Relaxed structures from a DFT study of the reaction AlH(CH3)2* → Al(CH3)2* + H* on Al-terminated θ-CuAl2(001) precovered with 2.2 hfac per nm²

They can include metastable forms and reference structures, such as a clean host or a free molecule. Learned potentials proposed many of the starting structures, and made any amorphous part.

A slab (Al80C20Cu30F24H4O8), relaxed in rev-vdW-DF2 with the first 60 atoms held:
166
Lattice="13.5152 0 0 0 13.5152 0 0 0 25" pbc="T T F"
Al 2.275 0.068 6
Al 5.474 0.428 6
Al 13.447 2.275 6
Al 3.131 2.635 6
Al 7.681 2.771 6
Al 10.88 3.131 6
Al 5.338 4.978 6
Al 8.537 5.338 6
Al 13.087 5.474 6
Al 2.771 5.834 6
Al 10.744 7.681 6
Al 0.428 8.041 6
Al 4.978 8.177 6
Al 8.177 8.537 6
Al 2.635 10.384 6
Al 5.834 10.744 6
Al 10.384 10.88 6
Al 0.068 11.24 6
Al 8.041 13.087 6
Al 11.24 13.447 6
Cu 0 0 7.218
Cu 9.461 1.352 7.218
Cu 5.406 2.703 7.218
Cu 1.352 4.055 7.218
Cu 10.812 5.406 7.218
Cu 6.758 6.758 7.218
Cu 2.703 8.109 7.218
Cu 12.164 9.461 7.218
Cu 8.109 10.812 7.218
Cu 4.055 12.164 7.218
Al 3.987 0.924 8.435
Al 7.186 1.284 8.435
Al 11.736 1.419 8.435
Al 1.419 1.779 8.435
Al 9.393 3.627 8.435
Al 12.591 3.987 8.435
Al 3.627 4.122 8.435
Al 6.826 4.482 8.435
Al 1.284 6.33 8.435
Al 4.482 6.69 8.435
Al 9.033 6.826 8.435
Al 12.232 7.186 8.435
Al 6.69 9.033 8.435
Al 9.889 9.393 8.435
Al 0.924 9.529 8.435
Al 4.122 9.889 8.435
Al 12.096 11.736 8.435
Al 1.779 12.096 8.435
Al 6.33 12.232 8.435
Al 9.529 12.591 8.435
Cu 0 0 9.653
Cu 9.461 1.352 9.653
Cu 5.406 2.703 9.653
Cu 1.352 4.055 9.653
Cu 10.812 5.406 9.653
Cu 6.758 6.758 9.653
Cu 2.703 8.109 9.653
Cu 12.164 9.461 9.653
Cu 8.109 10.812 9.653
Cu 4.055 12.164 9.653
Al 5.51 0.449 10.727
Al 10.963 3.121 10.713
Al 8.023 13.132 10.715
Al 3.128 2.578 10.832
Al 2.831 5.82 10.766
Al 0.377 8.026 10.846
Al 4.989 8.194 10.8
Al 8.207 8.545 10.791
Al 2.592 10.423 10.77
Al 5.821 10.729 10.825
Al 11.25 13.413 10.847
Al 2.269 0.044 10.935
Al 0.008 2.262 10.872
Al 7.705 2.781 10.912
Al 5.416 4.973 10.877
Al 8.552 5.326 10.878
Al 13.077 5.463 10.909
Al 10.752 7.696 10.865
Al 10.385 10.878 10.889
Al 0.022 11.278 10.889
Cu 9.517 1.383 12.103
Cu 10.821 5.454 12.111
Cu 2.65 8.131 12.11
Cu 8.077 10.869 12.063
Cu 4.104 12.196 12.09
Cu 0.05 0.012 12.186
Cu 5.484 2.747 12.156
Cu 1.354 4.053 12.17
Cu 6.8 6.749 12.162
Cu 12.151 9.534 12.174
Al 6.423 12.487 12.925
Al 11.83 1.656 12.993
Al 3.675 4.273 13.006
Al 1.033 9.76 13.027
Al 4.148 0.954 13.064
Al 9.611 3.63 13.123
Al 1.236 6.391 13.064
Al 4.452 6.793 13.092
Al 9.068 7.052 13.148
Al 6.687 9.063 13.113
Al 4.141 9.9 13.091
Al 9.428 12.675 13.052
Al 9.776 9.617 13.321
Al 7.321 1.399 13.389
Al 1.24 1.921 13.443
Al 12.619 4.165 13.427
Al 11.858 7.441 13.379
Al 12.353 11.81 13.449
Al 2.001 12.186 13.444
Al 6.65 4.667 13.45
O 2.775 1.19 14.306
O 8.159 3.882 14.296
O 13.3 6.716 14.28
O 10.657 12.034 14.307
O 10.561 7.194 14.719
O 0.219 1.963 14.938
C 7.774 2.639 15.03
O 5.683 4.793 14.969
C 10.22 10.787 15.009
O 13.191 11.286 14.958
C 13.013 5.476 15.067
C 2.453 13.463 15.073
F 1.878 5.567 15.213
F 10.151 2.556 15.282
F 8.173 12.009 15.318
F 4.852 13.384 15.261
C 10.748 6.345 15.774
C 12.587 10.446 15.817
C 0.354 1.046 15.918
C 8.948 2.283 15.93
C 6.602 2.802 15.921
C 5.714 3.81 15.882
C 11.822 5.557 15.94
C 11.27 10.175 15.856
C 9.061 11.149 15.932
C 3.666 13.125 15.937
C 1.318 0.117 15.999
C 0.713 5.361 15.975
F 1.025 9.122 16.013
F 8.938 0.977 16.25
F 3.41 3.401 16.176
F 8.414 6.235 16.167
F 11.624 0.435 16.3
F 8.362 10.043 16.277
F 3.677 11.817 16.272
F 0.819 4.175 16.572
H 10.911 9.455 16.591
H 6.492 2.038 16.693
C 0.051 9.768 16.741
C 4.539 3.843 16.827
H 11.843 4.902 16.814
C 9.627 6.424 16.776
H 1.268 12.91 16.814
C 12.717 1.018 16.889
F 0.763 6.311 16.931
F 3.761 0.32 17.079
F 9.013 2.98 17.081
F 9.429 11.766 17.075
F 12.329 2.262 17.269
F 4.271 5.095 17.258
F 9.57 7.657 17.349
F 12.991 8.856 17.545
F 0.707 10.661 17.526
F 9.743 5.523 17.763
F 4.704 3.052 17.905
F 12.983 0.309 18.003
